Computed values

## WCu3O5 (space group #8)
r2SCAN+U results
density: 6.55 g/cm³
formation energy ΔEcp relative to the most competing phases: 47 meV per atom
density of states at the Fermi level: 0.07 per eV per atom

## Sn4AgAs3 (space group #215), start: HSE06
G₀W₀@HSE06 with spin-orbit coupling results
G0W0 class margin: 0.19 eV
signed inversion gap at the G0W0 level (negative when bands are inverted): -0.81 eV
lasting inversion energy E_inv at the G_0W_0 level: -0.19 eV